crystal	space group	system	method	remark	result
Mg2RuSn	P63/mmc	-	DFT (r2SCAN)	-	unit cell dimension a 4.544 Å; length of lattice vector c 8.631 Å
Ba7Bi2GaO2	I4/mmm	(001)-oriented surface, film thickness 14.4 Å	AM05	doubtful: it includes the strain energy of another functional's geometry	surface energy per unit area 0.32 J/m2
N4ScZr4	I4/m	(001)-oriented surface, film thickness 6.8 Å	DFT (PBEsol)	-	calculated VBM–CBM gap 0.00 eV
germanium monophosphide	-	neutral P-on-Ge antisite defect (PGe) in a sheet, supercell of 48 atoms	DFT (r2SCAN)	-	workfunction 4.26 eV
GeSiSrZn2	I4mm	neutral Ge-on-Si antisite defect (GeSi), supercell of 25 atoms	DFT (r2SCAN)	-	mean radial shift ⟨Δr⟩ of the defect's first neighbours (negative if inward) 0.054 Å; maximum host-atom displacement 0.058 Å
Nb3O10Ta	P1	substitutional F on the O site (FO) (site 2 of 10), substitution level 1/20	DFT (PBEsol)	doubtful: it relaxed to a cell whose proportions differ from the given one's by over 8%	substitution energy E_sub -0.78 eV
BaMnAs2O8	C2/m	(100) surface, 4.0 Å film	DFT (PBEsol)	not the ground state	electron affinity 6.43 eV
Hf3ZrN3	R3m	(11-20) surface, 4.8 Å film	hybrid DFT (HSE06)	-	calculated VBM–CBM gap 0.00 eV
Cd3PbS4	Pm	neutral Cd monovacancy (VCd) (site 1 of 3), 32-atom supercell, elemental reference states	DFT (LDA)	doubtful: it includes the strain energy of another functional's geometry	formation enthalpy 3.11 eV
NpFe2Si2	I4/mmm	(100) surface, 3.9 Å film	DFT (LDA)	-	surface energy per unit area 1.87 J/m2
Au2PRbSe4	I222	(100)-oriented surface, film thickness 12.8 Å	hybrid DFT (HSE06)	-	calculated minimum direct band gap 2.525 eV
MnW4	I4/m	(100)-oriented surface, film thickness 6.9 Å	DFT (r2SCAN)	-	near-Fermi-level density of states (DOS, window half-width ≈ 0.2 eV) 0.723 states/eV per atom; DOS spin polarization near EF -8.15 %; maximum spin magnetic moment on a single atom 3.665 μ_B
Nb2TaW5	Cmcm	-	DFT (PBEsol)	-	near-Fermi-level density of states (DOS, window half-width ≈ 0.4 eV) 0.513 states/eV per atom
Al5BaSc4	P4/mmm	(110)-oriented surface, film thickness 9.8 Å	DFT (r2SCAN)	-	surface energy per unit area 0.99 J/m2
monoclinic zinc tungsten oxide	-	substitutional Co on the Zn site (CoZn), substitution level 1/8	DFT (r2SCAN)	-	substitution energy E_sub 0.92 eV
F7SrTa	P21/m	(010)-oriented surface, film thickness 14.4 Å	DFT (LDA)	-	valence band maximum below the vacuum level 9.44 eV
Au4PtY5	P4/mmm	(110)-oriented surface, film thickness 10.0 Å	DFT (PBEsol)	-	workfunction 3.32 eV
Mg6SnO8	Fm-3m	-	TASK	-	calculated largest energy gap near the Fermi level 6.056 eV; calculated ε(lowest unoccupied) − ε(highest occupied) 6.056 eV
wurtzite zinc monoxide	-	substitutional Be on the Zn site (BeZn), substitution level 1/18	DFT (r2SCAN)	-	substitution energy E_sub -2.13 eV
KLaSSe	R3m	(11-20) surface, 8.6 Å film	GAM	-	valence band maximum below the vacuum level 4.44 eV
Cu8Li5Zn	C2/m	-	r2SCAN+D3(BJ)	-	near-Fermi-level density of states (DOS, window half-width ≈ 0.4 eV) 0.277 states/eV per atom
Cu2GeHgS3Te	Cm	(010)-oriented surface, film thickness 4.0 Å	HISS+SOC	-	electron affinity 3.96 eV
AlAsIn2P2	P3m1	neutral Al-on-In antisite defect (AlIn) (site 3 of 4), supercell of 48 atoms	DFT (PBEsol)	-	calculated largest energy gap near the Fermi level 0.639 eV; calculated ε(lowest unoccupied) − ε(highest occupied) 0.639 eV
MoNbS4	Pmmn	-	HSE06+D3(BJ)	-	near-Fermi-level density of states (DOS, window half-width ≈ 0.4 eV) 0.307 states/eV per atom